Calculations on Mo(CO)6 adsorbed on a full inhibitor layer of (dimethylamino)trimethylsilane (bound by SiMe3(NMe2) + H* → SiC3H9* + C2H7N; 2.8 per nm²), less one molecule per cell, on a-SiO2 with an OH site density of 4.1 sites/nm² (1.45 nm² supercell) with ωB97M-V//r2SCAN+rVV10 (remark: not checked against measurements; one patch of a glass that a learned potential made; the slab has a lower form) yield a molecular adsorption energy (negative if bound) of -0.66 eV.